1. hydroxylated α-cristobalite SiO2(101) (4.9 OH/nm², single silanols), etch step (*O)2SiCl2 + HCl(g) → (*O)SiCl3 + *OH (HCl breaking the Si-O back bond; once the site has reacted with 1 HCl), A_cell = 1.63 nm²: HSE06-D3(BJ)//r2SCAN+rVV10 with a ωB97M-V cluster correction (remark: r2SCAN+rVV10 missed its lab check on barriers) activation energy from the adsorbed state 1.92 eV, E(TS) − E(separated reactants) 1.49 eV, energy barrier for the reverse reaction 0.76 eV